According to r2SCAN, Al₂Pd₅Fe [Pbam, No. 55] has a closest Fe–Pd contact distance of 2.55 Å and a closest Pd–Al contact distance of 2.60 Å.
At the r2SCAN level, AgInGa11 [C2/m] shows a closest Ag–Ga contact distance of 2.61 Å, a smallest gallium–gallium separation d_min of 2.61 Å and a closest In–Ga contact distance of 3.14 Å.
According to r²SCAN+U+rVV10, Cs2TiBr4 [I4/mmm] has a closest Ti–Br contact distance of 2.70 Å and a closest Cs–Br contact distance of 3.58 Å.
At the r2SCAN level, Mg₂Sr₁₃ [P1̄, No. 2] shows a closest Sr–Mg contact distance of 3.65 Å and a smallest strontium–strontium separation d_min of 3.84 Å.
At the r2SCAN level, TaW2Mo [Pmmm] shows a closest Ta–Mo contact distance of 2.76 Å and a smallest tungsten–tungsten separation d_min of 2.76 Å.
According to r2SCAN, Rh₂Y₂Ca [P4/mbm, No. 127] has a closest Y–Rh contact distance of 2.93 Å and a closest Ca–Rh contact distance of 3.05 Å.
According to r2SCAN, Ba2BN2H [Pnma] has a closest B–N contact distance of 1.34 Å and a closest Ba–H contact distance of 2.66 Å.
At the r2SCAN level, HfScSb [P4/nmm, No. 129] shows a closest Sc–Sb contact distance of 2.95 Å and a smallest hafnium–hafnium separation d_min of 2.97 Å.
According to r2SCAN, AuY₂P₂O [C2/m, No. 12] has a smallest phosphorus–phosphorus separation d_min of 2.21 Å, a closest Y–O contact distance of 2.26 Å and a closest Au–P contact distance of 2.39 Å.
At the r2SCAN level, ZnMg₆Ba₂ [C2/m, No. 12] shows a closest Mg–Zn contact distance of 2.76 Å, a smallest magnesium–magnesium separation d_min of 3.00 Å and a closest Ba–Zn contact distance of 3.56 Å.
At the r2SCAN level, Pb₃KCs₄F₁₂ [Im3̄m, No. 229] shows a closest Pb–F contact distance of 2.28 Å, a closest K–F contact distance of 2.50 Å and a closest Cs–F contact distance of 3.38 Å.
At the r2SCAN level, mimetite (Pb₅As₃O₁₂Cl) shows a closest As–O contact distance of 1.69 Å, a closest Pb–O contact distance of 2.37 Å and a closest Pb–Cl contact distance of 3.16 Å.